DFT results

When CoNiSi in Pnma is calculated with r²SCAN, the maximum local spin magnetic moment μ$_{spin}$ within a sphere is 1.20 μB and the ΔE (lowest non-altermagnetic order minus lowest altermagnetic order) is -91 meV per magnetic atom.
We ran r²SCAN on ZrTi2Zn9 in R-3m and found that its maximum local spin magnetic moment μ$_{spin}$ within a sphere is 0.99 μB.